Computed values

Within PBEsol + non-self-consistent spin-orbit coupling on rescaled r²SCAN geometries, a free-standing (100) slab, 0.67 nm thick, of NbP (niobium monophosphide) (I41md) (4 atomic layers, with 2.6 H atoms/nm² adsorbed in an ordered layer on the top face, 300 K, current along [010]) (remark: not checked against measurements) is found to have a ballistic Landauer conductance per unit width at μ − E_F = -0.2 eV of 3.56 G₀/nm, a ballistic Landauer conductance per unit width at μ − E_F = -0.1 eV of 3.35 G₀/nm, a ballistic Landauer conductance per unit width at μ − E_F = +0.1 eV of 3.69 G₀/nm and a ballistic Landauer conductance per unit width at μ − E_F = +0.2 eV of 2.34 G₀/nm. Within RPBE on rescaled r²SCAN geometries, a free-standing 0.73 nm thick (100) film of PtAl (P213) (6 atomic layers, both faces Al/Pt-terminated and cut 0.92 Å above the next Al/Pt layer, with 4.2 H atoms/nm² adsorbed in an ordered layer on the top face, 300 K, current along the less conductive in-plane <100> axis) (remark: not checked against measurements) is found to have a conductance per unit width in the ballistic limit of 3.29 G₀/nm, a Sharvin conductance per unit area of 0.344 ×10¹⁵ S/m², a ballistic conductance per unit area relative to bulk of 1.48, a ratio of electrical conductivity to that of the bulk for a common constant relaxation time of 1.28 and a ballistic conductance normalized to the clean-film value in the same crystallographic direction of 0.703. A free-standing 0.86 nm thick (010) film of PdSi (Pnma) (5 atomic layers, 300 K, current along [100]) was studied in PBEsol on rescaled r²SCAN geometries (remark: not checked against measurements), where its ballistic Landauer conductance per unit width at μ − E_F = -0.2 eV equals 5.95 G₀/nm, its ballistic Landauer conductance per unit width at μ − E_F = -0.1 eV equals 6.08 G₀/nm, its ballistic Landauer conductance per unit width at μ − E_F = +0.1 eV equals 5.10 G₀/nm and its ballistic Landauer conductance per unit width at μ − E_F = +0.2 eV equals 4.22 G₀/nm. Within PBEsol on rescaled r²SCAN geometries, a free-standing (100) slab, 0.51 nm thick, of ScAl (Pm-3m) (3 atomic layers, both faces Al-terminated, 300 K, current along [011]) (remark: not checked against measurements) is found to have a ballistic Landauer conductance per unit width at μ − E_F = -0.2 eV of 6.89 G₀/nm, a ballistic Landauer conductance per unit width at μ − E_F = -0.1 eV of 6.16 G₀/nm, a ballistic Landauer conductance per unit width at μ − E_F = +0.1 eV of 4.28 G₀/nm and a ballistic Landauer conductance per unit width at μ − E_F = +0.2 eV of 3.80 G₀/nm. A free-standing (110) slab, 0.22 nm thick, of Ru2Al3 (I4/mmm) (1 atomic layer, 300 K, current along [1-1-1]) was studied in RPBE on rescaled r²SCAN geometries (remark: not checked against measurements), where its conductance per unit width in the ballistic limit equals 2.39 G₀/nm, its Sharvin conductance per unit area equals 0.841 ×10¹⁵ S/m², its ballistic conductance per unit area relative to bulk equals 2.61, its ratio of electrical conductivity to that of the bulk for a common constant relaxation time equals 2.61 and its ballistic conductance fraction max(G↑, G↓)/(G↑ + G↓) equals 50 %. Within DFT (r2SCAN), a free-standing 1.83 nm thick (101) film of Al3Ti (I4/mmm) (D022 structure, 21 atomic layers, both faces Al-terminated and cut 0.87 Å above the next Al layer, 300 K, current along [010]) (remark: not checked against measurements) is found to have a conductance per unit width in the ballistic limit of 10.1 G₀/nm, a Sharvin conductance per unit area of 0.427 ×10¹⁵ S/m², a ballistic conductance per unit area relative to bulk of 0.775 and a ratio of electrical conductivity to that of the bulk for a common constant relaxation time of 0.633. Within RPBE on rescaled PBEsol geometries, a free-standing (111) slab, 3 nm thick, of Co (cobalt metal) (Fm-3m) (15 atomic layers, 300 K, current along [1-21]) (remark: not checked against measurements) is found to have a conductance per unit width in the ballistic limit of 47.6 G₀/nm, a Sharvin conductance per unit area of 1.20 ×10¹⁵ S/m², a ballistic conductance per unit area relative to bulk of 0.752, a ratio of electrical conductivity to that of the bulk for a common constant relaxation time of 0.788 and a relative contribution of the majority spin channel to the total ballistic conductance of 40 %. Within RPBE on rescaled r²SCAN geometries, a free-standing (10-10) slab, 1.27 nm thick, of Ti (titanium) (P63/mmc) (10 atomic layers, both faces Ti-terminated and cut 0.85 Å above the next layer, 300 K, current along [1-210]) (remark: not checked against measurements; functionals differ widely on its moments) is found to have a ballistic Landauer conductance per unit width at μ − E_F = -0.2 eV of 11.5 G₀/nm, a ballistic Landauer conductance per unit width at μ − E_F = -0.1 eV of 11.3 G₀/nm, a ballistic Landauer conductance per unit width at μ − E_F = +0.1 eV of 12.1 G₀/nm and a ballistic Landauer conductance per unit width at μ − E_F = +0.2 eV of 14.6 G₀/nm. A free-standing (0001) slab, 1.28 nm thick, of WC (tungsten monocarbide) (P-6m2) (9 atomic layers, both faces W-terminated, with 6.8 Cl atoms/nm² adsorbed in an ordered layer on the top face, 300 K, current along [11-20]) was studied in PBEsol on rescaled r²SCAN geometries (remark: not checked against measurements; the adsorbed atoms are so close that they probably repel and overlap), where its ballistic Landauer conductance per unit width at μ − E_F = -0.2 eV equals 5.72 G₀/nm, its ballistic Landauer conductance per unit width at μ − E_F = -0.1 eV equals 5.93 G₀/nm, its ballistic Landauer conductance per unit width at μ − E_F = +0.1 eV equals 6.21 G₀/nm and its ballistic Landauer conductance per unit width at μ − E_F = +0.2 eV equals 6.70 G₀/nm. Within RPBE on rescaled r²SCAN geometries, a free-standing 1.12 nm thick (0001) film of Re (P63/mmc) (5 atomic layers, 300 K, current along [1-100]) (remark: not checked against measurements) is found to have a ballistic Landauer conductance per unit width at μ − E_F = -0.2 eV of 17.2 G₀/nm, a ballistic Landauer conductance per unit width at μ − E_F = -0.1 eV of 17.8 G₀/nm, a ballistic Landauer conductance per unit width at μ − E_F = +0.1 eV of 18.5 G₀/nm and a ballistic Landauer conductance per unit width at μ − E_F = +0.2 eV of 18.7 G₀/nm. Within PBEsol on rescaled r²SCAN geometries, a free-standing (111) slab, 1.85 nm thick, of TiAl (titanium monoaluminide) (P4/mmm) (indices of the four-atom cell, 8 atomic layers, 300 K, current along [11-2]) (remark: not checked against measurements; a lower magnetic state may have been missed; functionals differ widely on its moments) is found to have a conductance per unit width in the ballistic limit of 12.1 G₀/nm, a Sharvin conductance per unit area of 0.508 ×10¹⁵ S/m², a ballistic conductance per unit area relative to bulk of 0.605, a ratio of electrical conductivity to that of the bulk for a common constant relaxation time of 0.356 and a relative contribution of the majority spin channel to the total ballistic conductance of 53 %. A free-standing (112) slab, 1.43 nm thick, of Pt2Si (diplatinum silicide) (I4/mmm) (7 atomic layers, 300 K, current along [11-1]) was studied in DFT (r2SCAN) (remark: not checked against measurements), where its ballistic Landauer conductance per unit width at μ − E_F = -0.2 eV equals 10.4 G₀/nm, its ballistic Landauer conductance per unit width at μ − E_F = -0.1 eV equals 10.2 G₀/nm, its ballistic Landauer conductance per unit width at μ − E_F = +0.1 eV equals 11.9 G₀/nm and its ballistic Landauer conductance per unit width at μ − E_F = +0.2 eV equals 12.8 G₀/nm. A free-standing (100) slab, 0.89 nm thick, of TaC (tantalum(IV) carbide) (Fm-3m) (4 atomic layers, 300 K, current along [011]) was studied in DFT (r2SCAN) (remark: not checked against measurements), where its conductance per unit width in the ballistic limit equals 11.6 G₀/nm, its Sharvin conductance per unit area equals 1.01 ×10¹⁵ S/m², its ballistic conductance per unit area relative to bulk equals 0.937 and its ratio of electrical conductivity to that of the bulk for a common constant relaxation time equals 0.825. A free-standing (10-10) slab, 1.17 nm thick, of Ru (elemental ruthenium) (P63/mmc) (10 atomic layers, both faces Ru-terminated and cut 0.78 Å above the next layer, with 8.7 Cl atoms/nm² adsorbed in an ordered layer on the top face, 300 K, current along [1-210]) was studied in DFT (r2SCAN) (remark: not checked against measurements; magnetic here, unlike the bulk, perhaps spuriously; functionals differ widely on its moments; the adsorbed atoms are so close that they probably repel and overlap), where its conductance per unit width in the ballistic limit equals 18.7 G₀/nm, its Sharvin conductance per unit area equals 1.23 ×10¹⁵ S/m², its ballistic conductance per unit area relative to bulk equals 0.846, its ratio of electrical conductivity to that of the bulk for a common constant relaxation time equals 0.652, its relative contribution of the majority spin channel to the total ballistic conductance equals 46 % and its ballistic conductance normalized to the clean-film value in the same crystallographic direction equals 0.897. Within DFT (r2SCAN), a free-standing (110) slab, 1.86 nm thick, of CoSi (cobalt monosilicide) (P213) (36 atomic layers, both faces Si-terminated and cut 0.58 Å above the next Co/Si layer, 300 K, current along [1-10]) (remark: not checked against measurements; magnetic here, unlike the bulk, perhaps spuriously; functionals differ widely on its moments) is found to have a conductance per unit width in the ballistic limit of 3.14 G₀/nm, a Sharvin conductance per unit area of 0.131 ×10¹⁵ S/m², a ballistic conductance per unit area relative to bulk of 1.98, a ratio of electrical conductivity to that of the bulk for a common constant relaxation time of 2.33 and a relative contribution of the majority spin channel to the total ballistic conductance of 57 %. A free-standing (001) slab, 1.83 nm thick, of ZrSi2 (zirconium disilicide) (Cmcm) (10 atomic layers, 300 K, current along [100]) was studied in RPBE on rescaled r²SCAN geometries (remark: not checked against measurements), where its ballistic Landauer conductance per unit width at μ − E_F = -0.2 eV equals 8.02 G₀/nm, its ballistic Landauer conductance per unit width at μ − E_F = -0.1 eV equals 7.24 G₀/nm, its ballistic Landauer conductance per unit width at μ − E_F = +0.1 eV equals 4.63 G₀/nm and its ballistic Landauer conductance per unit width at μ − E_F = +0.2 eV equals 3.54 G₀/nm. Within PBEsol on rescaled r²SCAN geometries, a free-standing (10-10) slab, 1.2 nm thick, of TaSi2 (tantalum disilicide) (P6222) (17 atomic layers, both faces Si-terminated and cut 0.66 Å above the next Si layer, 300 K, current along [1-210]) (remark: not checked against measurements) is found to have a conductance per unit width in the ballistic limit of 4.03 G₀/nm, a Sharvin conductance per unit area of 0.261 ×10¹⁵ S/m², a ballistic conductance per unit area relative to bulk of 0.699 and a ratio of electrical conductivity to that of the bulk for a common constant relaxation time of 0.373. A free-standing (001) slab, 2.98 nm thick, of TiSi2 (titanium disilicide) (Fddd) (with a the shortest axis and c the longest, 14 atomic layers, with 5.1 N atoms/nm² adsorbed in an ordered layer on the top face, 300 K, current along [100]) was studied in PBEsol on rescaled r²SCAN geometries (remark: not checked against measurements; functionals differ widely on its moments), where its ballistic Landauer conductance per unit width at μ − E_F = -0.2 eV equals 23.3 G₀/nm, its ballistic Landauer conductance per unit width at μ − E_F = -0.1 eV equals 21.5 G₀/nm, its ballistic Landauer conductance per unit width at μ − E_F = +0.1 eV equals 19.4 G₀/nm and its ballistic Landauer conductance per unit width at μ − E_F = +0.2 eV equals 19.7 G₀/nm. A free-standing 1.01 nm thick (110) film of Nb3Al (Pm-3n) (11 atomic layers, both faces Nb-terminated and cut 0.92 Å above the next Al layer, 300 K, current along [001]) was studied in RPBE on rescaled r²SCAN geometries (remark: not checked against measurements; functionals differ widely on its moments), where its ballistic Landauer conductance per unit width at μ − E_F = -0.2 eV equals 6.04 G₀/nm, its ballistic Landauer conductance per unit width at μ − E_F = -0.1 eV equals 6.68 G₀/nm, its ballistic Landauer conductance per unit width at μ − E_F = +0.1 eV equals 6.12 G₀/nm and its ballistic Landauer conductance per unit width at μ − E_F = +0.2 eV equals 4.31 G₀/nm. Within RPBE on rescaled r²SCAN geometries, a free-standing (11-20) slab, 0.63 nm thick, of Pd2Al3 (P-3m1) (3 atomic layers, 300 K, current along [1-100]) (remark: not checked against measurements) is found to have a ballistic Landauer conductance per unit width at μ − E_F = -0.2 eV of 5.69 G₀/nm, a ballistic Landauer conductance per unit width at μ − E_F = -0.1 eV of 5.57 G₀/nm, a ballistic Landauer conductance per unit width at μ − E_F = +0.1 eV of 5.18 G₀/nm and a ballistic Landauer conductance per unit width at μ − E_F = +0.2 eV of 4.72 G₀/nm. A free-standing 0.72 nm thick (0001) film of TaN (P-6m2) (5 atomic layers, both faces Ta-terminated, with 6.7 F atoms/nm² adsorbed in an ordered layer on the top face, 300 K, current along [11-20]) was studied in RPBE on rescaled r²SCAN geometries (remark: not checked against measurements; functionals differ widely on its moments), where its ballistic Landauer conductance per unit width at μ − E_F = -0.2 eV equals 6.56 G₀/nm, its ballistic Landauer conductance per unit width at μ − E_F = -0.1 eV equals 5.59 G₀/nm, its ballistic Landauer conductance per unit width at μ − E_F = +0.1 eV equals 3.69 G₀/nm and its ballistic Landauer conductance per unit width at μ − E_F = +0.2 eV equals 2.92 G₀/nm. Within DFT (r2SCAN), a free-standing (001) slab, 3.14 nm thick, of IrSi (iridium monosilicide) (Pnma) (40 atomic layers, both faces Si-terminated and cut 0.89 Å above the next Ir layer, 300 K, current along [100]) (remark: not checked against measurements) is found to have a ballistic Landauer conductance per unit width at μ − E_F = -0.2 eV of 7.59 G₀/nm, a ballistic Landauer conductance per unit width at μ − E_F = -0.1 eV of 6.39 G₀/nm, a ballistic Landauer conductance per unit width at μ − E_F = +0.1 eV of 5.37 G₀/nm and a ballistic Landauer conductance per unit width at μ − E_F = +0.2 eV of 5.57 G₀/nm. Within DFT (r2SCAN), a free-standing 0.84 nm thick (100) film of PtSi (Pnma) (12 atomic layers, both faces Si-terminated and cut 0.96 Å above the next Pt layer, 300 K, current along [001]) (remark: not checked against measurements) is found to have a ballistic Landauer conductance per unit width at μ − E_F = +0.2 eV of 4.25 G₀/nm. A free-standing (001) slab, 0.59 nm thick, of TaAs (tantalum monoarsenide) (I41md) (4 atomic layers, unlike faces with the top one Ta-terminated, with 8.4 O atoms/nm² adsorbed in an ordered layer on the top face, 300 K, current along the more conductive in-plane <100> axis) was studied in PBEsol + non-self-consistent spin-orbit coupling on rescaled r²SCAN geometries (remark: not checked against measurements), where its ballistic Landauer conductance per unit width at μ − E_F = -0.2 eV equals 3.88 G₀/nm, its ballistic Landauer conductance per unit width at μ − E_F = -0.1 eV equals 4.17 G₀/nm, its ballistic Landauer conductance per unit width at μ − E_F = +0.1 eV equals 4.26 G₀/nm and its ballistic Landauer conductance per unit width at μ − E_F = +0.2 eV equals 4.30 G₀/nm.